First-principles data

Crystal & Symmetry & Functional & Result \\
\hline
orthorhombic LiSnBr3 & Cmc2_1 & r²SCAN+rVV10 & mean electron effective mass 0.82 electron masses \\
orthorhombic LaIn2Sn2 & Cmcm & r²SCAN & nearest neighbours (In–In) 3.22 Å; nearest neighbours (La–Sn) 3.29 Å; nearest neighbours (Sn–Sn) 3.29 Å \\
monoclinic Ba3V4S13 & C2/c & r²SCAN+rVV10 & electron density of states mass 9.2 m_e; effective density of conduction states at 300 K 7e+20 per cm³; distance to the next conduction band 0.00 eV; hole mass 2.9 m_e; hole density of states mass 2.5 m_e; effective density of valence states at 300 K 9.8e+19 per cm³ \\
cubic Fr2ZrBr6 & Fm-3m & r²SCAN+rVV10 & electrons per atom (filled shells, Zr 4d) 2.5; electrons per atom (filled shells, Br 4p) 5.5; band centre from the valence band top (filled shells, Br 4p) -1.24 eV \\